Calculated properties

When C6H28N6S6Ge2 (P-1, no. 2) (keeping the C6H28N6S6Sn2 lattice) is calculated with DFT-HSE06, the theoretical band gap is 3.8 eV.

We ran TASK on Be3HgZn3S7 (R3m, no. 160) and found that its theoretical band gap is 2.4 eV.